First-principles data

We ran r²SCAN on Ba2Nb5O9 [P4/mmm] (spin-orbit: if heavy) and found that its line resistivity at 8 nm linewidth and 300 K (square cross-section, r2SCAN with any spin-orbit coupling correction) is 39.4 micro-ohm cm.
When V3GaC2 [P63/mmc] is calculated with r²SCAN, the line resistivity at 8 nm linewidth and 300 K (square cross-section, r2SCAN with any spin-orbit coupling correction) is 30.5 micro-ohm cm, the τ_Drude (300 K, r2SCAN, SOC-corrected where applicable) is 13.9 fs, the phonon-limited electrical resistivity at 77 K from the Ziman formula is 1.58 micro-ohm cm, the plasma frequency (r2SCAN, with any SOC correction) is 3.54 eV, the d ln ρe-ph/dT at room temperature (r2SCAN, SOC-corrected where applicable) is 0.501 % per K and the maximum-to-minimum directional resistivity ratio from r2SCAN with any spin-orbit coupling correction is 3.93.
When RhAs [Pnma] is calculated with r²SCAN, the line resistivity at 8 nm linewidth and 300 K (square cross-section, r2SCAN with any spin-orbit coupling correction) is 57.6 micro-ohm cm, the τ_Drude (300 K, r2SCAN, SOC-corrected where applicable) is 9.0 fs, the Ziman resistivity ρe-ph at T = 77 K (r²SCAN plus SOC correction, if any) is 9.06 micro-ohm cm, the plasma frequency (r2SCAN, with any SOC correction) is 3.17 eV, the d ln ρe-ph/dT at room temperature (r2SCAN, SOC-corrected where applicable) is 0.357 % per K and the electrical resistivity anisotropy ratio (max/min) is 2.35.
We ran r²SCAN on YRhGa3Ge [Cmcm] (spin-orbit: if heavy) and found that its line resistivity at 8 nm linewidth and 300 K (square cross-section, r2SCAN with any spin-orbit coupling correction) is 32.0 micro-ohm cm.
When LaNi2Si2 [I4/mmm] is calculated with r²SCAN, the line resistivity at 8 nm linewidth and 300 K (square cross-section, r2SCAN with any spin-orbit coupling correction) is 26.8 micro-ohm cm, the τ_Drude (300 K, r2SCAN, SOC-corrected where applicable) is 8.6 fs, the phonon-limited electrical resistivity at 77 K from the Ziman formula is 4.40 micro-ohm cm, the plasma frequency (r2SCAN, with any SOC correction) is 4.64 eV, the d ln ρe-ph/dT at room temperature (r2SCAN, SOC-corrected where applicable) is 0.363 % per K and the maximum-to-minimum directional resistivity ratio from r2SCAN with any spin-orbit coupling correction is 1.72.
When Ti2AlN MAX phase is calculated with r²SCAN, the line resistivity at 8 nm linewidth and 300 K (square cross-section, r2SCAN with any spin-orbit coupling correction) is 29.0 micro-ohm cm, the τ_Drude (300 K, r2SCAN, SOC-corrected where applicable) is 17.6 fs, the Ziman resistivity ρe-ph at T = 77 K (r²SCAN plus SOC correction, if any) is 0.95 micro-ohm cm, the plasma frequency (r2SCAN, with any SOC correction) is 3.94 eV, the phonon-limited (1/ρ)(dρ/dT) at room temperature is 0.456 % per K and the maximum-to-minimum directional resistivity ratio from r2SCAN with any spin-orbit coupling correction is 1.51.
When ErNi4P2 [P42/mnm] is calculated with r²SCAN, the line resistivity at 8 nm linewidth and 300 K (square cross-section, r2SCAN with any spin-orbit coupling correction) is 49.0 micro-ohm cm, the τ_Drude (300 K, r2SCAN, SOC-corrected where applicable) is 14.5 fs, the Ziman resistivity ρe-ph at T = 77 K (r²SCAN plus SOC correction, if any) is 5.81 micro-ohm cm, the plasma frequency (r2SCAN, with any SOC correction) is 2.66 eV, the d ln ρe-ph/dT at room temperature (r2SCAN, SOC-corrected where applicable) is 0.383 % per K and the electrical resistivity anisotropy ratio (max/min) is 1.56.
When YPdZn [Pnma] is calculated with r²SCAN, the line resistivity at 8 nm linewidth and 300 K (square cross-section, r2SCAN with any spin-orbit coupling correction) is 25.2 micro-ohm cm, the τ_Drude (300 K, r2SCAN, SOC-corrected where applicable) is 10.6 fs, the Ziman resistivity ρe-ph at T = 77 K (r²SCAN plus SOC correction, if any) is 5.24 micro-ohm cm, the plasma energy ħω_p (r2SCAN) is 4.10 eV, the d ln ρe-ph/dT at room temperature (r2SCAN, SOC-corrected where applicable) is 0.349 % per K and the maximum-to-minimum directional resistivity ratio from r2SCAN with any spin-orbit coupling correction is 3.56.
When Ti4CN [P21/c] is calculated with r²SCAN, the line resistivity at 8 nm linewidth and 300 K (square cross-section, r2SCAN with any spin-orbit coupling correction) is 44.9 micro-ohm cm, the τ_Drude (300 K, r2SCAN, SOC-corrected where applicable) is 13.5 fs, the phonon-limited electrical resistivity at 77 K from the Ziman formula is 2.08 micro-ohm cm, the plasma frequency (r2SCAN, with any SOC correction) is 3.50 eV, the d ln ρe-ph/dT at room temperature (r2SCAN, SOC-corrected where applicable) is 0.439 % per K and the maximum-to-minimum directional resistivity ratio from r2SCAN with any spin-orbit coupling correction is 1.33.
We ran r²SCAN on Mg5In3 [Fmmm] and found that its line resistivity at 8 nm linewidth and 300 K (square cross-section, r2SCAN with any spin-orbit coupling correction) is 14.2 micro-ohm cm, its τ_Drude (300 K, r2SCAN, SOC-corrected where applicable) is 11.1 fs, its Ziman resistivity ρe-ph at T = 77 K (r²SCAN plus SOC correction, if any) is 1.48 micro-ohm cm, its plasma frequency (r2SCAN, with any SOC correction) is 7.51 eV, its d ln ρe-ph/dT at room temperature (r2SCAN, SOC-corrected where applicable) is 0.352 % per K and its electrical resistivity anisotropy ratio (max/min) is 1.44.
When GaTi3N2 [P63/mmc] is calculated with r²SCAN, the line resistivity at 8 nm linewidth and 300 K (square cross-section, r2SCAN with any spin-orbit coupling correction) is 92.1 micro-ohm cm, the Drude relaxation time at room temperature is 8.34 fs, the Ziman resistivity ρe-ph at T = 77 K (r²SCAN plus SOC correction, if any) is 5.26 micro-ohm cm, the plasma energy ħω_p (r2SCAN) is 2.77 eV, the d ln ρe-ph/dT at room temperature (r2SCAN, SOC-corrected where applicable) is 0.463 % per K and the maximum-to-minimum directional resistivity ratio from r2SCAN with any spin-orbit coupling correction is 1.11.
We ran the Boltzmann equation for a metal (on r²SCAN's electron-phonon coupling, with PBEsol's spin-orbit correction) on Ta3S2 [I4/mmm] and found that its line resistivity at 8 nm linewidth and 300 K (square cross-section, r2SCAN with any spin-orbit coupling correction) is 38.9 micro-ohm cm, its τ_Drude (300 K, r2SCAN, SOC-corrected where applicable) is 7.6 fs, its maximum-to-minimum directional resistivity ratio from r2SCAN with any spin-orbit coupling correction is 14.02 and its electrical resistivity due to phonon scattering at room temperature in the direction of highest conductivity (r²SCAN plus any spin-orbit coupling correction) is 25.55 micro-ohm cm.
When CaZnAl3 [I4mm] is calculated with r²SCAN, the line resistivity at 8 nm linewidth and 300 K (square cross-section, r2SCAN with any spin-orbit coupling correction) is 25.7 micro-ohm cm, the τ_Drude (300 K, r2SCAN, SOC-corrected where applicable) is 20.0 fs, the Ziman resistivity ρe-ph at T = 77 K (r²SCAN plus SOC correction, if any) is 1.25 micro-ohm cm, the plasma frequency (r2SCAN, with any SOC correction) is 4.80 eV, the d ln ρe-ph/dT at room temperature (r2SCAN, SOC-corrected where applicable) is 0.386 % per K and the maximum-to-minimum directional resistivity ratio from r2SCAN with any spin-orbit coupling correction is 4.90.
We ran r²SCAN on CrB-type YGe [Cmcm] and found that its line resistivity at 8 nm linewidth and 300 K (square cross-section, r2SCAN with any spin-orbit coupling correction) is 20.3 micro-ohm cm, its τ_Drude (300 K, r2SCAN, SOC-corrected where applicable) is 11.6 fs, its Ziman resistivity ρe-ph at T = 77 K (r²SCAN plus SOC correction, if any) is 4.37 micro-ohm cm, its plasma frequency (r2SCAN, with any SOC correction) is 3.86 eV, its d ln ρe-ph/dT at room temperature (r2SCAN, SOC-corrected where applicable) is 0.360 % per K and its electrical resistivity anisotropy ratio (max/min) is 6.70.
We ran r²SCAN on Ti2GaN MAX phase and found that its line resistivity at 8 nm linewidth and 300 K (square cross-section, r2SCAN with any spin-orbit coupling correction) is 33.7 micro-ohm cm, its Drude relaxation time at room temperature is 15.7 fs, its Ziman resistivity ρe-ph at T = 77 K (r²SCAN plus SOC correction, if any) is 2.07 micro-ohm cm, its plasma energy ħω_p (r2SCAN) is 3.77 eV, its d ln ρe-ph/dT at room temperature (r2SCAN, SOC-corrected where applicable) is 0.423 % per K and its maximum-to-minimum directional resistivity ratio from r2SCAN with any spin-orbit coupling correction is 1.14.
When SrAg5 [P6/mmm] is calculated with r²SCAN, the line resistivity at 8 nm linewidth and 300 K (square cross-section, r2SCAN with any spin-orbit coupling correction) is 12.2 micro-ohm cm, the τ_Drude (300 K, r2SCAN, SOC-corrected where applicable) is 15.3 fs, the Ziman resistivity ρe-ph at T = 77 K (r²SCAN plus SOC correction, if any) is 1.64 micro-ohm cm, the plasma frequency (r2SCAN, with any SOC correction) is 6.51 eV, the d ln ρe-ph/dT at room temperature (r2SCAN, SOC-corrected where applicable) is 0.342 % per K and the maximum-to-minimum directional resistivity ratio from r2SCAN with any spin-orbit coupling correction is 2.26.
We ran r²SCAN on LaNiC2 [Amm2] and found that its line resistivity at 8 nm linewidth and 300 K (square cross-section, r2SCAN with any spin-orbit coupling correction) is 71.5 micro-ohm cm, its τ_Drude (300 K, r2SCAN, SOC-corrected where applicable) is 6.2 fs, its Ziman resistivity ρe-ph at T = 77 K (r²SCAN plus SOC correction, if any) is 8.20 micro-ohm cm, its plasma frequency (r2SCAN, with any SOC correction) is 3.16 eV, its d ln ρe-ph/dT at room temperature (r2SCAN, SOC-corrected where applicable) is 0.424 % per K and its maximum-to-minimum directional resistivity ratio from r2SCAN with any spin-orbit coupling correction is 1.81.
When Zr3Tc2Pd [P4/mmm] is calculated with r²SCAN, the line resistivity at 8 nm linewidth and 300 K (square cross-section, r2SCAN with any spin-orbit coupling correction) is 21.6 micro-ohm cm, the τ_Drude (300 K, r2SCAN, SOC-corrected where applicable) is 25.2 fs, the Ziman resistivity ρe-ph at T = 77 K (r²SCAN plus SOC correction, if any) is 1.46 micro-ohm cm, the plasma frequency (r2SCAN, with any SOC correction) is 4.35 eV, the phonon-limited (1/ρ)(dρ/dT) at room temperature is 0.366 % per K and the maximum-to-minimum directional resistivity ratio from r2SCAN with any spin-orbit coupling correction is 1.38.
We ran r²SCAN on Ti8C4N [R-3m] and found that its line resistivity at 8 nm linewidth and 300 K (square cross-section, r2SCAN with any spin-orbit coupling correction) is 55.6 micro-ohm cm, its τ_Drude (300 K, r2SCAN, SOC-corrected where applicable) is 22.0 fs, its phonon-limited electrical resistivity at 77 K from the Ziman formula is 2.06 micro-ohm cm, its plasma frequency (r2SCAN, with any SOC correction) is 2.38 eV, its d ln ρe-ph/dT at room temperature (r2SCAN, SOC-corrected where applicable) is 0.478 % per K and its maximum-to-minimum directional resistivity ratio from r2SCAN with any spin-orbit coupling correction is 2.13.
We ran r²SCAN on Ti8C5 [R-3m] and found that its line resistivity at 8 nm linewidth and 300 K (square cross-section, r2SCAN with any spin-orbit coupling correction) is 78.7 micro-ohm cm, its τ_Drude (300 K, r2SCAN, SOC-corrected where applicable) is 30.5 fs, its Ziman resistivity ρe-ph at T = 77 K (r²SCAN plus SOC correction, if any) is 2.32 micro-ohm cm, its plasma frequency (r2SCAN, with any SOC correction) is 1.92 eV, its d ln ρe-ph/dT at room temperature (r2SCAN, SOC-corrected where applicable) is 0.477 % per K and its maximum-to-minimum directional resistivity ratio from r2SCAN with any spin-orbit coupling correction is 1.23.
When Sc2PdCu2 [I4/mmm] is calculated with r²SCAN, the line resistivity at 8 nm linewidth and 300 K (square cross-section, r2SCAN with any spin-orbit coupling correction) is 17.0 micro-ohm cm, the τ_Drude (300 K, r2SCAN, SOC-corrected where applicable) is 17.1 fs, the Ziman resistivity ρe-ph at T = 77 K (r²SCAN plus SOC correction, if any) is 2.46 micro-ohm cm, the plasma frequency (r2SCAN, with any SOC correction) is 4.48 eV, the phonon-limited (1/ρ)(dρ/dT) at room temperature is 0.358 % per K and the maximum-to-minimum directional resistivity ratio from r2SCAN with any spin-orbit coupling correction is 2.51.
When Mg2ZrCu [I4/mmm] is calculated with r²SCAN, the line resistivity at 8 nm linewidth and 300 K (square cross-section, r2SCAN with any spin-orbit coupling correction) is 64.4 micro-ohm cm, the τ_Drude (300 K, r2SCAN, SOC-corrected where applicable) is 12.4 fs, the Ziman resistivity ρe-ph at T = 77 K (r²SCAN plus SOC correction, if any) is 6.49 micro-ohm cm, the plasma frequency (r2SCAN, with any SOC correction) is 3.30 eV, the phonon-limited (1/ρ)(dρ/dT) at room temperature is 0.356 % per K and the maximum-to-minimum directional resistivity ratio from r2SCAN with any spin-orbit coupling correction is 1.20.
We ran r²SCAN on Y2InSe [Cmcm] and found that its line resistivity at 8 nm linewidth and 300 K (square cross-section, r2SCAN with any spin-orbit coupling correction) is 46.9 micro-ohm cm, its τ_Drude (300 K, r2SCAN, SOC-corrected where applicable) is 11.2 fs, its Ziman resistivity ρe-ph at T = 77 K (r²SCAN plus SOC correction, if any) is 8.63 micro-ohm cm, its plasma energy ħω_p (r2SCAN) is 3.07 eV, its d ln ρe-ph/dT at room temperature (r2SCAN, SOC-corrected where applicable) is 0.351 % per K and its maximum-to-minimum directional resistivity ratio from r2SCAN with any spin-orbit coupling correction is 2.48.
We ran r²SCAN on Sr2NiSi3 [P-62m] and found that its line resistivity at 8 nm linewidth and 300 K (square cross-section, r2SCAN with any spin-orbit coupling correction) is 18.0 micro-ohm cm, its τ_Drude (300 K, r2SCAN, SOC-corrected where applicable) is 13.7 fs, its Ziman resistivity ρe-ph at T = 77 K (r²SCAN plus SOC correction, if any) is 5.23 micro-ohm cm, its plasma frequency (r2SCAN, with any SOC correction) is 3.16 eV, its d ln ρe-ph/dT at room temperature (r2SCAN, SOC-corrected where applicable) is 0.381 % per K and its electrical resistivity anisotropy ratio (max/min) is 8.94.